Computed values

We ran AMSET without the carriers' screening of phonons (r²SCAN's bands fitted to HSE06's, with spin-orbit coupling) on Mg3AsP (P3m1) (temperature: 900, bands: hse06, carriers: electrons, doping: 19) and found that its S (AMSET, n_e = 10¹⁹ cm⁻³, T = 900 K) is -456 μV K⁻¹, its AMSET-calculated power factor (PF) at 900 K, maximised over electron concentration is 35.1 μW/(cm K²), its peak n-type thermoelectric power factor S²σ at 900 K along the most favorable axis, from AMSET is 41.1 μW/(cm K²), its AMSET n-type PF_best/PF_worst at 900 K and the optimal doping for the best axis is 1.8 and its ZT at optimal n-type doping (T = 900 K, assumed κ_L) is 1.36. When Ag2HfO3 (R3c) (temperature: 900, bands: hse06, carriers: electrons, doping: 19) is calculated with AMSET without the carriers' screening of phonons (r²SCAN's bands fitted to HSE06's, with spin-orbit coupling), the S (AMSET, n_e = 10¹⁹ cm⁻³, T = 900 K) is -388 μV K⁻¹, the AMSET-calculated power factor (PF) at 900 K, maximised over electron concentration is 4.7 μW/(cm K²), the peak n-type thermoelectric power factor S²σ at 900 K along the most favorable axis, from AMSET is 10.3 μW/(cm K²), the AMSET n-type PF_best/PF_worst at 900 K and the optimal doping for the best axis is 5.4 and the ZT at optimal n-type doping (T = 900 K, assumed κ_L) is 0.32. When magnesium telluride (R-3m) (temperature: 900, bands: hse06, carriers: electrons, doping: 19) is calculated with AMSET without the carriers' screening of phonons (r²SCAN's bands fitted to HSE06's, with spin-orbit coupling), the S (AMSET, n_e = 10¹⁹ cm⁻³, T = 900 K) is -440 μV K⁻¹, the AMSET-calculated power factor (PF) at 900 K, maximised over electron concentration is 13.7 μW/(cm K²), the peak n-type thermoelectric power factor S²σ at 900 K along the most favorable axis, from AMSET is 19.3 μW/(cm K²), the AMSET n-type PF_best/PF_worst at 900 K and the optimal doping for the best axis is 6.5 and the ZT at optimal n-type doping (T = 900 K, assumed κ_L) is 0.84. When BiS4Tl (P4/nbm) (temperature: 900, bands: hse06, carriers: electrons, doping: 19) is calculated with AMSET without the carriers' screening of phonons (r²SCAN's bands fitted to HSE06's, with spin-orbit coupling), the S (AMSET, n_e = 10¹⁹ cm⁻³, T = 900 K) is -253 μV K⁻¹, the AMSET-calculated power factor (PF) at 900 K, maximised over electron concentration is 7.8 μW/(cm K²), the peak n-type thermoelectric power factor S²σ at 900 K along the most favorable axis, from AMSET is 8.9 μW/(cm K²), the AMSET n-type PF_best/PF_worst at 900 K and the optimal doping for the best axis is 1.6 and the ZT at optimal n-type doping (T = 900 K, assumed κ_L) is 0.54. We ran AMSET without the carriers' screening of phonons (r²SCAN's bands fitted to HSE06's, with spin-orbit coupling) on silicon ditelluride (Fdd2) (temperature: 900, bands: hse06, carriers: electrons, doping: 19) and found that its S (AMSET, n_e = 10¹⁹ cm⁻³, T = 900 K) is -474 μV K⁻¹, its AMSET-calculated power factor (PF) at 900 K, maximised over electron concentration is 9.0 μW/(cm K²), its peak n-type thermoelectric power factor S²σ at 900 K along the most favorable axis, from AMSET is 15.2 μW/(cm K²), its AMSET n-type PF_best/PF_worst at 900 K and the optimal doping for the best axis is 3.3 and its ZT at optimal n-type doping (T = 900 K, assumed κ_L) is 0.65. We ran AMSET without the carriers' screening of phonons (r²SCAN's bands fitted to HSE06's, with spin-orbit coupling) on mercury sulfide (Pnma) (temperature: 900, bands: hse06, carriers: electrons, doping: 19) and found that its S (AMSET, n_e = 10¹⁹ cm⁻³, T = 900 K) is -471 μV K⁻¹, its AMSET-calculated power factor (PF) at 900 K, maximised over electron concentration is 15.6 μW/(cm K²), its peak n-type thermoelectric power factor S²σ at 900 K along the most favorable axis, from AMSET is 26.9 μW/(cm K²), its AMSET n-type PF_best/PF_worst at 900 K and the optimal doping for the best axis is 10.2 and its ZT at optimal n-type doping (T = 900 K, assumed κ_L) is 0.80. When I-copper tungsten selenide (temperature: 900, bands: hse06, carriers: electrons, doping: 19) is calculated with AMSET without the carriers' screening of phonons (r²SCAN's bands fitted to HSE06's, with spin-orbit coupling), the S (AMSET, n_e = 10¹⁹ cm⁻³, T = 900 K) is -619 μV K⁻¹, the AMSET-calculated power factor (PF) at 900 K, maximised over electron concentration is 9.8 μW/(cm K²), the peak n-type thermoelectric power factor S²σ at 900 K along the most favorable axis, from AMSET is 12.6 μW/(cm K²), the AMSET n-type PF_best/PF_worst at 900 K and the optimal doping for the best axis is 2.9 and the ZT at optimal n-type doping (T = 900 K, assumed κ_L) is 0.74. When MoNaO2 (P-1) (temperature: 900, bands: hse06, carriers: electrons, doping: 19) is calculated with AMSET without the carriers' screening of phonons (r²SCAN's bands fitted to HSE06's, with spin-orbit coupling), the S (AMSET, n_e = 10¹⁹ cm⁻³, T = 900 K) is -588 μV K⁻¹, the AMSET-calculated power factor (PF) at 900 K, maximised over electron concentration is 11.8 μW/(cm K²), the peak n-type thermoelectric power factor S²σ at 900 K along the most favorable axis, from AMSET is 27.8 μW/(cm K²), the AMSET n-type PF_best/PF_worst at 900 K and the optimal doping for the best axis is 77.3 and the ZT at optimal n-type doping (T = 900 K, assumed κ_L) is 0.84. We ran AMSET without the carriers' screening of phonons (r²SCAN's bands fitted to HSE06's, with spin-orbit coupling) on HfRu2Si (Fm-3m) (temperature: 900, bands: hse06, carriers: electrons, doping: 19) and found that its S (AMSET, n_e = 10¹⁹ cm⁻³, T = 900 K) is -469 μV K⁻¹, its AMSET-calculated power factor (PF) at 900 K, maximised over electron concentration is 68.4 μW/(cm K²), its peak n-type thermoelectric power factor S²σ at 900 K along the most favorable axis, from AMSET is 68.4 μW/(cm K²), its AMSET n-type PF_best/PF_worst at 900 K and the optimal doping for the best axis is 1.0 and its ZT at optimal n-type doping (T = 900 K, assumed κ_L) is 2.73. When W3Te4Se2 (C2/c) (temperature: 900, bands: hse06, carriers: electrons, doping: 19) is calculated with AMSET without the carriers' screening of phonons (r²SCAN's bands fitted to HSE06's, with spin-orbit coupling), the S (AMSET, n_e = 10¹⁹ cm⁻³, T = 900 K) is -524 μV K⁻¹. We ran AMSET without the carriers' screening of phonons (r²SCAN's bands fitted to HSE06's, with spin-orbit coupling) on CuS3TlZr (Cmcm) (temperature: 900, bands: hse06, carriers: electrons, doping: 19) and found that its S (AMSET, n_e = 10¹⁹ cm⁻³, T = 900 K) is -545 μV K⁻¹, its AMSET-calculated power factor (PF) at 900 K, maximised over electron concentration is 11.2 μW/(cm K²), its peak n-type thermoelectric power factor S²σ at 900 K along the most favorable axis, from AMSET is 31.9 μW/(cm K²), its AMSET n-type PF_best/PF_worst at 900 K and the optimal doping for the best axis is 56.7 and its ZT at optimal n-type doping (T = 900 K, assumed κ_L) is 0.68. When La6TeO12 (R-3) (temperature: 900, bands: hse06, carriers: electrons, doping: 19) is calculated with AMSET without the carriers' screening of phonons (r²SCAN's bands fitted to HSE06's, with spin-orbit coupling), the S (AMSET, n_e = 10¹⁹ cm⁻³, T = 900 K) is -409 μV K⁻¹, the AMSET-calculated power factor (PF) at 900 K, maximised over electron concentration is 1.1 μW/(cm K²), the peak n-type thermoelectric power factor S²σ at 900 K along the most favorable axis, from AMSET is 1.2 μW/(cm K²), the AMSET n-type PF_best/PF_worst at 900 K and the optimal doping for the best axis is 1.6 and the ZT at optimal n-type doping (T = 900 K, assumed κ_L) is 0.09.